First-principles data

- amorphous InGaZnO4 cooled from the melt at 3 K/ps, O atom (bonded to 2 In and 1 Ga; 3.08 Å from the defect) at an O vacancy (charge +2; the missing O was bonded to 3 Ga; nearest metals Ga at 1.7 Å, Ga at 2.1 Å, Ga at 2.7 Å, Ga at 2.7 Å and In at 3.3 Å): LAK on r2SCAN geometries (remark: such values missed their lab check; a learned potential made the glass; includes a lasting rearrangement of the glass) quadrupole coupling C_Q of ¹⁷O -5.10 MHz